We ran r2SCAN on trigonal CaMg2As2 in P-3m1 and found that its calculated density is 3.40 g/cm³, its ΔE vs. competing phases is -107 meV/atom and its cohesive energy of the solid is 3.39 eV per atom. In experiments on it, the density is 3.4 g/cm³ (Al2CaSi2 type, X-ray density). We ran optB86b-vdW on monoclinic La4B2N5 in C2/m and found that its calculated density is 6.61 g/cm³, its ΔE vs. competing phases is -2 meV/atom and its density of states at the Fermi level is 0.13 per eV per atom. When normal spinel magnesium orthotitanate is calculated with r²SCAN+U, the calculated density is 3.62 g/cm³ and the ΔE vs. competing phases is 5 meV/atom. Measurements on it find a density of 3.53 g/cm³ (spinel, X-ray density). When orthorhombic LuNiSi2 in Cmcm is calculated with r2SCAN, the calculated density is 7.79 g/cm³, the ΔE vs. competing phases is -39 meV/atom, the cohesive energy of the solid is 5.38 eV per atom and the density of states at the Fermi level is 0.31 per eV per atom. When KNa2Sb in Fm-3m is calculated with r2SCAN, the calculated density is 2.99 g/cm³, the ΔE vs. competing phases is -6 meV/atom and the cohesive energy of the solid is 1.98 eV per atom. When monoclinic Sn5Se6 in C2/m is calculated with optB86b-vdW, the calculated density is 5.86 g/cm³, the ΔE vs. competing phases is 18 meV/atom and the density of states at the Fermi level is 0.40 per eV per atom. We ran r²SCAN+rVV10 on tetragonal Ag2BeSiS4 in I-4 and found that its calculated density is 4.19 g/cm³, its ΔE vs. competing phases is -4 meV/atom and its cohesive energy of the solid is 4.08 eV per atom. When α-sodium manganese dioxide is calculated with r2SCAN, the calculated density is 4.25 g/cm³, the ΔE vs. competing phases is -59 meV/atom and the cohesive energy of the solid is 4.57 eV per atom. Measurements on NaMnO2 (β, Pmmn) find a density of 4.2 g/cm³. We ran PBEsol on orthorhombic LaIrIn2 in Cmcm and found that its calculated density is 10.28 g/cm³, its ΔE vs. competing phases is -16 meV/atom and its density of states at the Fermi level is 0.50 per eV per atom. We ran r2SCAN on orthorhombic Ti5Tl in Cmmm and found that its calculated density is 6.78 g/cm³, its ΔE vs. competing phases is 8 meV/atom, its cohesive energy of the solid is 4.29 eV per atom and its density of states at the Fermi level is 0.79 per eV per atom. When MgCu2-type BaRh2 is calculated with r2SCAN, the calculated density is 9.39 g/cm³, the ΔE vs. competing phases is 42 meV/atom, the cohesive energy of the solid is 4.46 eV per atom and the density of states at the Fermi level is 0.80 per eV per atom. When trigonal SrSnTeO6 in P312 is calculated with r2SCAN, the calculated density is 5.43 g/cm³, the ΔE vs. competing phases is -28 meV/atom and the cohesive energy of the solid is 4.67 eV per atom.